Simulation summary

| crystal | symmetry | theory | remark | result |
|---|---|---|---|---|
| tetragonal Ti-Cu-Sn compound TiCuSn2 | P4/nmm | r2SCAN meta-GGA | - | N(E_F) with SOC 0.66 per eV per atom |
| GeF4 | I4/mmm | r²SCAN+rVV10 shifted to the HSE06 gap | - | long-wavelength refractive index 1.49; optical dielectric constant 2.23; n(589 nm) 1.50; birefringence in the long-wavelength limit 0.045; birefringence Δn at 589 nm 0.046; Abbe number 84 |
| tetragonal Mg-In-Bi compound MgIn9Bi2 | P4/mmm | r2SCAN meta-GGA | - | N(E_F) with SOC 0.48 per eV per atom |
| monoclinic calcium lutetium gold telluride (CaLuAuTe3) | P21/m | r²SCAN+rVV10 | - | formation energy -1.3 eV atom⁻¹ |
| monoclinic indium tin chloride (InSn3Cl7) | C2/m | r²SCAN+rVV10 | - | valence-band separation E_v1 − E_v2 0.14 eV |
| tetragonal Sr-Mg-Ag compound SrMg2Ag2 | I4/mmm | r2SCAN meta-GGA | - | Ag 4d orbital occupancy per atom 9.9; barycentre of the filled part of the Ag 4d band referenced to the Fermi energy -5.21 eV |
| chalcopyrite BeSnAs2 | - | r2SCAN meta-GGA | - | compression modulus 68 GPa |
| cubic Na3Mg(CO3)2Cl | Fd-3 | r2SCAN meta-GGA | - | electric field gradient (EFG) V_zz at sodium nuclei -0.51 ×10²¹ V/m²; EFG asymmetry parameter η at the Na site 0.11; modulus of the sodium nuclear quadrupole coupling e²Qq/h 1.29 MHz; highest-frequency Na NQR line 0.646 MHz; electric field gradient (EFG) V_zz at magnesium nuclei 0.127 ×10²¹ V/m²; EFG asymmetry parameter η at the Mg site 0.00 |
| monoclinic Mg-Zr-Pd-Zn compound MgZr2Pd2Zn2 | C2/m | r2SCAN meta-GGA | - | Zr 4d orbital occupancy per atom 3.3; barycentre of the filled part of the Zr 4d band referenced to the Fermi energy -1.99 eV; Pd 4d orbital occupancy per atom 9.3; barycentre of the filled part of the Pd 4d band referenced to the Fermi energy -3.75 eV; Zn 3d orbital occupancy per atom 9.9; barycentre of the filled part of the Zn 3d band referenced to the Fermi energy -7.39 eV |
| monoclinic barium gallium bromide (Ba5GaBr5) | C2/m | r²SCAN+rVV10 | - | Br 4p orbital occupancy per atom 5.8; barycentre of the filled part of the Br 4p band referenced to the Fermi energy -5.63 eV |
| tetragonal La-Mg-Ga compound LaMg6Ga2 | P4/mmm | r2SCAN meta-GGA | metallic, and in good metals electrons carry most of the heat | bulk/shear modulus ratio 1.42; longitudinal wave velocity 5.26 km s⁻¹; sound velocity v_T (shear mode) 3.17 km s⁻¹; average sound speed v_avg 3.50 km s⁻¹; Debye temperature T_D 368 K; minimum lattice thermal conductivity 0.80 W/m·K |
| NpCoBeP2 | I-4m2 | r2SCAN meta-GGA | - | modulus of the beryllium nuclear quadrupole coupling e²Qq/h 0.141 MHz; highest-frequency Be NQR line 0.072 MHz; electric field gradient (EFG) V_zz at phosphorus nuclei 3.08 ×10²¹ V/m²; EFG asymmetry parameter η at the P site 0.65 |
| RbLiSnO2 | C2/m | r²SCAN+rVV10 | - | hole density-of-states effective mass 3.3 m0; valence band effective density of states N_v at 300 K 1.5e+20 per cm³; valence-band separation E_v1 − E_v2 0.12 eV |
| monoclinic yttrium manganese gallium carbide (Y2Mn2Ga2C) | C2/m | r2SCAN meta-GGA | - | log-log slope of magnetic moment versus volume 0.90; inverse volume compressibility 84.4 GPa |
| orthorhombic yttrium tin silicide (YSnSi) | Cmcm | r2SCAN meta-GGA | - | ε_1 at 633 nm 0.47; Im(ε) at 633 nm 17 |
| rhombohedral sodium silver chloride (NaAgCl2) | R-3m | r²SCAN + SOC | - | energy separation of the spin-split valence bands 0.00 meV; spin-splitting coefficient α_VB 0.00 eV Å; conduction-band spin splitting Δ_c 0.00 meV; spin-splitting coefficient α for conduction electrons 0.00 eV Å |